Computed values

Formula & Symmetry & Theory & Remark & Energy relative to the composition-weighted average of Ge2Si5C and Ge2Sn5C in their Amm2 forms [meV atom⁻¹] \\
\hline
Ge2Sn3Si2C & Amm2 & r2SCAN+SOC & doubtful: the cell and its end members may not have kept one structure & 145.7 \\